Computed values

orthorhombic NO₆TeY in Cmce, orthorhombic / r2SCAN+rVV10 / electric field gradient V_zz at Y 10.1 ×10²¹ V/m² / electric field gradient asymmetry η at the yttrium nucleus 0.37 / electric field gradient V_zz at N 1.06 ×10²¹ V/m² / electric field gradient asymmetry η at the nitrogen nucleus 0.21 / unsigned quadrupole coupling constant (QCC) of N 0.526 MHz / highest ν_NQR(N) 0.423 MHz
trigonal Ce₂NOSe in P3m1, trigonal / DFT (r2SCAN) / ΔE_f -2.6 eV atom⁻¹